compound  case  functional  remark  result
one Si atom on suspended monolayer h-BN with a tetravacancy from removing one N and its three nearest neighbours, its 6 edge atoms each passivated by one H  at the landing position  r2SCAN+rVV10  within the noise  harmonic wavenumber ν̃ of the 3rd highest guest mode (rigid sheet) 82 cm⁻¹
isolated O₂ molecule on free-standing graphene with a di-vacancy rimmed by 4 substitutional O atoms  at the saddle point for passage through the sheet  r2SCAN+rVV10  -  harmonic wavenumber ν̃ of the highest-frequency guest mode (rigid membrane) 1599 cm⁻¹; 2nd highest harmonic vibrational frequency of the guest (sheet fixed) 408 cm⁻¹; harmonic wavenumber ν̃ of the 3rd highest guest mode (rigid sheet) 381 cm⁻¹; 4th largest harmonic eigenfrequency of the guest with the host lattice fixed 341 cm⁻¹; 5th largest harmonic eigenfrequency of the guest with the host lattice fixed 335 cm⁻¹; ν‡ along the reaction coordinate (sheet held fixed) 141 cm⁻¹